Within PBEsol, NaAlH4 [P42/nmc] is found to have a density of 1.185 g/cm³, a mean distance to the nearest neighbour of 1.776 Å, a lattice constant c of 6.112 Å and a mean distance from the Al site to its 4 nearest neighbours of 1.636 Å. As measured, NaAlH4 (tetragonal, I41/a) has a density of 1.28 g/cm³.
monoclinic LaLuNb2O8 [C2, No. 5] was studied in LDA, where its density equals 7.096 g/cm³, its mean distance to the nearest neighbour equals 1.952 Å, its lattice constant a equals 7.004 Å, its lattice constant b equals 10.94 Å, its lattice constant c equals 5.050 Å and its β of the conventional cell equals 130.6 °.